{"compound": "0.25 ML O(hcp)/Ru(0001)-(2×2)", "system": "surface Ru atom (bonded to H and 9 Ru; 1.2 Å below the adsorbate-free surface's top heavy atom; one of 2 alike) beside intact adsorbed HfCp(NMe2)3, surface concentration Γ = 0.99 nm⁻²", "method": "RPBE ΔSCF on r2SCAN+rVV10 geometries", "remark": "its lab check passed, but had no case like this", "core-level Ru 3d5/2 binding energy (from the Fermi level, calibrated to one measured line) [eV]": 279.59, "core-level Ru 3d5/2 binding-energy shift (relative to the substrate's own line) [eV]": -0.41}
{"compound": "bare RuAl (110) substrate", "system": "surface Ru atom (bonded to 6 Al and 4 Ru, and to Ti and I of the adsorbate; 0.1 Å above the adsorbate-free surface's top heavy atom; one of 2 alike) beside reacted TiI4 (split into I3Ti (on Al and Ru) and I (on Al and Ru)), surface concentration Γ = 1.00 nm⁻²", "method": "RPBE ΔSCF on r2SCAN+rVV10 geometries", "remark": "its lab check passed, but had no case like this; its calibration, in a metal, may not carry over; other products may be lower", "core-level Ru 3d5/2 binding energy (from the Fermi level, calibrated to one measured line) [eV]": 279.16}